Computed values

rSCAN gives RbNaTiF6 (space group F-43m) (remark: doubtful: it includes the strain energy of another functional's geometry) a ΔE_f of -3.5 eV/atom.
DFT (PBEsol) predicts that CuSrH3 (space group Pm-3m) has a ΔE_f of -0.4 eV/atom.